LiHfPtGa (space group F-43m) by r2SCAN with the gap of HSE06, with independent particles → max. principal RI (λ = 1550 nm) 3.92
Zn4Sb2Te3 (space group P-4m2) by r2SCAN+rVV10 with the gap of HSE06, with independent particles → max. principal RI (λ = 1550 nm) 3.11
β-triboron silicide by r2SCAN with the gap of HSE06, with independent particles → max. principal RI (λ = 1550 nm) 3.36
In2Te3Se2 (space group C2/m) by r2SCAN+rVV10 with the gap of HSE06, with independent particles → max. principal RI (λ = 1550 nm) 4.00
AgCuZnSiTe4 (space group Pc), gap: HSE06, wavelength: 1550, height: 310 by r2SCAN with the gap of HSE06, with independent particles → max. principal RI (λ = 1550 nm) 3.01
AgSi2BP4 (space group I-42m) by r2SCAN with the gap of HSE06, with independent particles → max. principal RI (λ = 1550 nm) 3.46
AgCuSb2Se4 (space group P-1) by r2SCAN with the gap of HSE06, with independent particles → max. principal RI (λ = 1550 nm) 3.88